DFT results

r2SCAN-L run on C₅Si₂Ta₂Ti [No. 156] finished: density of electronic states g(E) within roughly 0.2 eV on either side of the Fermi level = 0.342 states/eV per atom
BLYP run on InLuMg₂Y₂ [No. 164], +1.5% (0001) biaxial strain, out-of-plane dimension fixed finished: density of electronic states g(E) within roughly 0.2 eV on either side of the Fermi level = 0.874 states/eV per atom, strain energy per atom = 4.329 meV atom⁻¹, mean in-plane stress (negative in compression) = 1.686 GPa
HSEsol+SOC run on AsCu₃Se₂Te₂ [No. 5] finished: density of electronic states g(E) within roughly 0.2 eV on either side of the Fermi level = 0.029 states/eV per atom
HSE06 run on ordered Hf₀.₅Ti₀.₅Al [No. 123], [001]–[110] shear strain: +3% finished: density of electronic states g(E) within roughly 0.2 eV on either side of the Fermi level = 0.560 states/eV per atom, Fermi-surface average of v_F = 5.300 10⁵ m/s, strain energy per atom = 5.514 meV atom⁻¹, shear stress component = 3.400 GPa
BEEF-vdW run on AlCo₂Ni [No. 123], at a pressure of 6 GPa finished: density of electronic states g(E) within roughly 0.2 eV on either side of the Fermi level = 1.158 states/eV per atom, Fermi-surface average of v_F = 1.857 10⁵ m/s, spin polarization around the Fermi energy = -78.27 %, largest local spin magnetic moment μ_spin = 1.378 Bohr magnetons
r²SCAN run on CaAgLaGa [F-43m] finished: density of electronic states g(E) within roughly 0.2 eV on either side of the Fermi level = 0.601 states/eV per atom, Fermi-surface average of v_F = 4.660 10⁵ m/s, orientationally averaged unscreened plasma frequency = 4.222 eV, product of resistivity and electron mean free path, averaged over directions = 14.80 10⁻¹⁶ Ω m²
LDA run on CaIr₄Y [No. 216] finished: density of electronic states g(E) within roughly 0.2 eV on either side of the Fermi level = 0.903 states/eV per atom
rSCAN run on Pd₂SrZr [No. 123] finished: density of electronic states g(E) within roughly 0.2 eV on either side of the Fermi level = 0.618 states/eV per atom
PBEsol run on ordered In₀.₄Al₀.₆As [No. 166] finished: density of electronic states g(E) within roughly 0.2 eV on either side of the Fermi level = 0.474 states/eV per atom
HSE12s+SOC run on C₂HfW₂ [No. 71], in the TiW₂C₂ lattice finished: density of electronic states g(E) within roughly 0.2 eV on either side of the Fermi level = 0.328 states/eV per atom
LDA run on cubic HfV₂ [No. 227], in the TaV₂ lattice finished: density of electronic states g(E) within roughly 0.2 eV on either side of the Fermi level = 1.791 states/eV per atom
LDA (VWN) run on PtTe2 [I4/mmm] finished: density of electronic states g(E) within roughly 0.2 eV on either side of the Fermi level = 0.692 states/eV per atom
AM05 run on D1a MoNi₄, (001) biaxial strain, ε = -3% finished: density of electronic states g(E) within roughly 0.2 eV on either side of the Fermi level = 1.104 states/eV per atom
r2SCAN+rVV10 run on Co₂Ga₃Mn [No. 123], (110) biaxial strain, ε = -1.2% finished: density of electronic states g(E) within roughly 0.2 eV on either side of the Fermi level = 0.380 states/eV per atom, spin polarization around the Fermi energy = -19.41 %, largest local spin magnetic moment μ_spin = 3.181 Bohr magnetons, strain energy per atom = 3.101 meV atom⁻¹, mean in-plane stress (negative in compression) = -3.466 GPa
SOGGA11 run on AgCu₂Mg₃ [No. 123] finished: density of electronic states g(E) within roughly 0.2 eV on either side of the Fermi level = 0.323 states/eV per atom
LDA run on Nb2TeSe3 [P3m1] finished: density of electronic states g(E) within roughly 0.2 eV on either side of the Fermi level = 0.869 states/eV per atom
r²SCAN run on N₃Ta₂Ti₂ [No. 139] finished: density of electronic states g(E) within roughly 0.2 eV on either side of the Fermi level = 0.475 states/eV per atom
PBEsol run on Al₃Ir₄W [No. 123] finished: density of electronic states g(E) within roughly 0.2 eV on either side of the Fermi level = 0.302 states/eV per atom, Hill shear modulus = 128.1 GPa, aggregate Young's modulus Y (VRH) = 331.2 GPa, elastic modulus C11 = 505.5 GPa, elastic modulus C12 = 128.3 GPa, elastic modulus C13 = 225.0 GPa
PBEsol run on AuCu₂PdPt [No. 8] finished: density of electronic states g(E) within roughly 0.2 eV on either side of the Fermi level = 0.459 states/eV per atom
HISS run on RhW₃ [No. 225] finished: density of electronic states g(E) within roughly 0.2 eV on either side of the Fermi level = 1.107 states/eV per atom, Fermi-surface average of v_F = 3.331 10⁵ m/s
HSE06 run on Pt6SiGe3 [C2/m], +0.8% uniaxial strain along [100] finished: density of electronic states g(E) within roughly 0.2 eV on either side of the Fermi level = 0.298 states/eV per atom, strain energy per atom = 0.440 meV atom⁻¹, uniaxial tensile stress (negative in compression) = 1.107 GPa
PBEsol run on AsCuPdSe [No. 129] finished: density of electronic states g(E) within roughly 0.2 eV on either side of the Fermi level = 0.373 states/eV per atom
PBEsol run on Cu₂PbSe₄Zn [No. 82], at a pressure of 2 GPa finished: density of electronic states g(E) within roughly 0.2 eV on either side of the Fermi level = 0.283 states/eV per atom
r²SCAN run on Ga₂In₂NSb₃ [No. 156], [112̄0]–[0001] shear strain: +3.6% finished: density of electronic states g(E) within roughly 0.2 eV on either side of the Fermi level = 0.142 states/eV per atom, strain energy per atom = 2.513 meV atom⁻¹, shear stress component = 0.838 GPa
r²SCAN run on Al₇Cu [No. 47] (remark: doubtful) finished: density of electronic states g(E) within roughly 0.2 eV on either side of the Fermi level = 0.349 states/eV per atom
LDA (VWN) run on ordered Ta₀.₅Nb₁.₅Se [No. 99] finished: density of electronic states g(E) within roughly 0.2 eV on either side of the Fermi level = 0.635 states/eV per atom
AM05 run on CoLaSb₂ [No. 129] finished: density of electronic states g(E) within roughly 0.2 eV on either side of the Fermi level = 0.674 states/eV per atom, spin polarization around the Fermi energy = -1.15 %, largest local spin magnetic moment μ_spin = 0.872 Bohr magnetons
r²SCAN run on CuMg₃Rh₂ [No. 123] finished: density of electronic states g(E) within roughly 0.2 eV on either side of the Fermi level = 0.322 states/eV per atom, orientationally averaged unscreened plasma frequency = 5.404 eV, unscreened plasma energy in the basal plane = 5.235 eV, Drude plasma energy ħω_p along the c axis = 5.729 eV, product of resistivity and electron mean free path, averaged over directions = 12.37 10⁻¹⁶ Ω m², basal-plane resistivity scaling figure of merit (ρ_0λ) = 12.50 10⁻¹⁶ Ω m²
r2SCAN+rVV10 run on Cu₂NiSn₄ [No. 12], -1% uniaxial strain parallel to [001] finished: density of electronic states g(E) within roughly 0.2 eV on either side of the Fermi level = 0.318 states/eV per atom, strain energy per atom = 0.613 meV atom⁻¹, uniaxial tensile stress (negative in compression) = -1.171 GPa
PBEsol run on C₄Nb₂TaV [No. 25], in the TiNb₂TaC₄ lattice finished: density of electronic states g(E) within roughly 0.2 eV on either side of the Fermi level = 0.431 states/eV per atom
LDA run on Se₂Sn [No. 166] finished: density of electronic states g(E) within roughly 0.2 eV on either side of the Fermi level = 0.287 states/eV per atom, Fermi-surface average of v_F = 2.811 10⁵ m/s
LDA run on SrCdSi [I-4m2] finished: density of electronic states g(E) within roughly 0.2 eV on either side of the Fermi level = 0.534 states/eV per atom